* wurtzite InSb, shear strain of +5.4% between the [1-100] and [0001] directions: GGA-PBEsol lowest optical phonon at the zone centre (negative if imaginary) 27.39 cm⁻¹
* SSc (P-6m2): r²SCAN resistivity times mean free path, ρλ (in the basal plane) 8.492 10⁻¹⁶ Ω m², resistivity times mean free path, ρλ (along c) 12.42 10⁻¹⁶ Ω m²
* AgAuCaSr (Amm2): HSE density of states within about 0.2 eV of the Fermi level 0.494 states/eV per atom, mean Fermi velocity 5.706 10⁵ m/s
* PbSe4Sr3 (Pmmm): HSE computed smallest direct gap 2.623 eV, hole mass (harmonic mean over directions) 0.403 m_e
* AlO6Sr2Zr (Fm-3m): MACE-MPA-0 (machine-learned potential) lowest optical phonon at the zone centre (negative if imaginary) -46.18 cm⁻¹
* As4Cd2SiSn (I-42m), +2.4% strain applied along the [100] axis: BEEF-vdW computed band gap 0.0 eV
* Sr4ZnO5 (I4/mmm): MACE-MPA-0 (machine-learned potential) lowest optical phonon at the zone centre (negative if imaginary) -234.1 cm⁻¹
* Al4InRhY (P4/mmm): HSE computed band gap 0.0 eV
* LaS2Y (R3m): PET-OMat-S (machine-learned potential) volume 24 Å³/atom
* HfRh2Sb2Zr (R3m): evGW0@r2SCAN computed band gap 1.7 eV
* B4HfZr (Immm), in the unit cell of HfTaB4: r²SCAN computed band gap 0.0 eV
* Ge5SiN8 (R-3m): GGA-PBEsol (remark: doubtful) lattice thermal conductivity along the c axis at 300 K 49.06 W/(m K)